monoclinic NaBO2 (sodium metaborate) (No. 15), in the unit cell of AgBO2
functional: HSE06+D3
calculated lowest direct bandgap: 5.581 eV

orthorhombic GeO4Sn (No. 65)
functional: HSE06
calculated lowest direct bandgap: 2.928 eV

AlPS2Se2 (P1)
functional: HSE06
calculated lowest direct bandgap: 3.211 eV
harmonic average of the effective mass of holes over crystal directions: 0.953 m₀

wurtzite beryllium oxide
functional: HSE06
calculated lowest direct bandgap: 9.523 eV
experiment: band gap = 10.6 eV

rhombohedral MgCN2 (magnesium cyanamide) (No. 166), -0.5% axial strain in the [0001] direction
functional: DD-r2SCANH
calculated lowest direct bandgap: 7.214 eV

trigonal AlGaIn2P4 (No. 156), under 4 GPa pressure
functional: DD-r2SCANH
calculated lowest direct bandgap: 1.861 eV

KLaS2 (R-3m), -3% uniaxial strain along [1-100]
functional: DD-RSH-CAM+SOC
calculated lowest direct bandgap: 4.374 eV

tetragonal GaIn3N4 (No. 121), biaxial ε_∥ = +3%, (001) plane
functional: B3LYP
calculated lowest direct bandgap: 1.099 eV

CuAu-ordered copper aluminum disulfide, under 9 GPa pressure
functional: HSE06
calculated lowest direct bandgap: 3.225 eV
experiment: CuAlS2 (chalcopyrite, I-42d) at ambient pressure: band gap = 3.5 eV (direct)

tetragonal CuInS4Zn2 (No. 121), in the unit cell of CuZn2GaS4
functional: TM
calculated lowest direct bandgap: 1.200 eV

orthorhombic MgO5Si2 (No. 63)
functional: HSE06
calculated lowest direct bandgap: 6.832 eV
harmonic average of the effective mass of holes over crystal directions: 2.685 m₀

rhombohedral GaIn3S2Se2 (No. 160), +3% axial strain along [11-20] at fixed cross-section
functional: DD-RSH-CAM+SOC
calculated lowest direct bandgap: 1.503 eV

cubic LiZnP (lithium zinc phosphide) (No. 216), -3% biaxial (111) strain at constant perpendicular cell length
functional: mBJ
calculated lowest direct bandgap: 2.889 eV

cubic HfSiO4 (hafnium silicate) (No. 216)
functional: r2SCANh
calculated lowest direct bandgap: 6.173 eV

orthorhombic BaOSeZn (No. 63), in the unit cell of BaZnOS
functional: DSH
calculated lowest direct bandgap: 3.830 eV

monoclinic Hf2Na2O5 (No. 12)
functional: HSE06
calculated lowest direct bandgap: 5.042 eV